Compound, Symmetry, Method, "Static permittivity, as AMSET was given it", Polar phonon's effective energy [meV]
As4SiSnZn2, No. 82, phonons at Γ and the response to a field (r2SCAN), 14.1, 30